First-principles data

cubic ScPdCdZn [F4̄3m]; DFT-r2SCAN; density of states within about 0.2 eV of the Fermi energy 0.543 states/eV per atom; average v_F 5.781 10⁵ m/s; intraband plasma frequency ω_p (isotropic average) 5.362 eV; mean ρ_0 × λ over crystal directions 10.69 10⁻¹⁶ Ω m²
Sn4SeS5 [Pm]; rVV10; V/N 25 Å^3/atom